IrCo₃ (Cmmm), Zn_Co defect (next to 8 Co and 4 Ir), 8.33% Zn / DFT (PBEsol) / length of lattice vector a: 5.093 Å / length of lattice vector b: 7.105 Å / c: 2.575 Å / mean distance between the dopant and its 12 nearest neighbours: 2.582 Å / volume change per atom: 1.478 %